Computed values

formula & case & theory & remark & A$_{iso}$(⁵¹V) [MHz] & dipolar ⁵¹V hyperfine coupling T (A∥ = a$_{iso}$ + 2T) [MHz] \\
\hline
4H-silicon carbide & complex of vanadium substituting for Si and a H interstitial defect, 4H polytype, charge -2, spin 1, on the quasi-cubic site of Si, about Cs symmetry, nucleus: V with 1 H at 1.70 Å and 4 C at 2.05 to 2.10 Å, part of the defect and with the most spin & DD-PBE0 on HSE06 geometries & transition-metal guests' couplings missed their lab check; the orbital term is left out, and may be large & -71.2 & 9.79 \\